DFT results

Formula & System & Method & Remark & Formation energy in charge state +1 [eV] \\
\hline
substitutional fluorine impurity (F_O) in an amorphous oxide of Ga and Zn in the atomic ratio 2:1 & at an O site originally bonded to Ga at 1.80 Å, Ga at 1.84 Å, Zn at 2.13 Å, Fermi level at the conduction band minimum, against ½F2 and ½O2 & DFT-HSE06 & a learned potential made the glass; not checked against measurements; one site in one model & -0.41 \\